Simulation summary

GaBPAs (R3m, No. 160) by PBEsol => S-wave velocity of the polycrystalline material 4.012 km s⁻¹, Debye temperature from elastic constants 515.6 K
ordered In$_{0.25}$Ga$_{0.5}$Al$_{0.25}$P (I$\bar{4}$, No. 82) by PBEsol => S-wave velocity of the polycrystalline material 3.377 km s⁻¹, Debye temperature from elastic constants 402.8 K
Ti$_2$Fe$_2$Rh$_2$SiAl (P$\bar{4}$m2, No. 115) by PBEsol => S-wave velocity of the polycrystalline material 3.108 km s⁻¹, Debye temperature from elastic constants 446.9 K
Sc$_2$AsSbO$_8$ (Cmmm, No. 65) by PBEsol => S-wave velocity of the polycrystalline material 4.400 km s⁻¹, Debye temperature from elastic constants 651.5 K
BaEu4Y4 (I4/mmm) by PBEsol => S-wave velocity of the polycrystalline material 1.565 km s⁻¹, Debye temperature from elastic constants 158.7 K
Cu$_2$ZnSnO$_4$ (P1, No. 1) by SevenNet-0 (machine-learned potential) => S-wave velocity of the polycrystalline material 2.165 km s⁻¹, Debye temperature from elastic constants 309.9 K
Rb$_2$LaYO$_4$ (P2/m, No. 10) by r2SCAN => S-wave velocity of the polycrystalline material 2.881 km s⁻¹, Debye temperature from elastic constants 361.4 K
Al$_5$MoRh$_4$ (P4/mmm, No. 123) by PBEsol => S-wave velocity of the polycrystalline material 3.404 km s⁻¹, Debye temperature from elastic constants 475.8 K
ordered PbSe$_{0.5}$S$_{1.5}$ (Pma2, No. 28) by PET-MAD-S 1.6 (machine-learned potential) => S-wave velocity of the polycrystalline material 1.904 km s⁻¹, Debye temperature from elastic constants 216.9 K
ordered KGaI$_{0.5}$Br$_{2.5}$ (P1, No. 1) by PBEsol => S-wave velocity of the polycrystalline material 1.165 km s⁻¹, Debye temperature from elastic constants 121.5 K
CeRuSbO (P4/nmm, No. 129), on the lattice of CeRuAsO by r2SCAN => S-wave velocity of the polycrystalline material 2.530 km s⁻¹, Debye temperature from elastic constants 326.2 K
PbCd$_2$ZnSe$_4$ (P1, No. 1) by PET-OMat-S (machine-learned potential) => S-wave velocity of the polycrystalline material 1.431 km s⁻¹, Debye temperature from elastic constants 157.6 K
CuCdAlTe3 (Cm) by PBEsol => S-wave velocity of the polycrystalline material 1.913 km s⁻¹, Debye temperature from elastic constants 207.3 K
LaY$_4$ (Cmmm, No. 65) by HSE06 => S-wave velocity of the polycrystalline material 2.229 km s⁻¹, Debye temperature from elastic constants 225.3 K
BAl3As2P2 (Pm) by PBEsol => S-wave velocity of the polycrystalline material 3.944 km s⁻¹, Debye temperature from elastic constants 488.3 K
TiZr6Bi (P-3) by MACE-MPA-0 (machine-learned potential) => S-wave velocity of the polycrystalline material 2.046 km s⁻¹, Debye temperature from elastic constants 240.7 K